{"formula": "Ca2O4Sn", "sg": "Pbam, #55", "case": "(010) face, film 14.5 angstroms in thickness", "xc": "PBEsol", "ionization energy [eV]": 5.11}
{"formula": "ZrNCl", "sg": "R-3m", "case": "sheet, 1 layer", "xc": "HSE06", "ionization energy [eV]": 7.34}
{"formula": "HfO4Sn", "sg": "Cmmm, #65", "case": "(100) face, film 10.1 angstroms in thickness", "xc": "PBE", "ionization energy [eV]": 7.23}
{"formula": "ordered Mg0.75Zn0.25O", "sg": "P3m1, #156", "case": "(11-20) face, film 4.8 angstroms in thickness", "xc": "TPSS", "ionization energy [eV]": 5.22}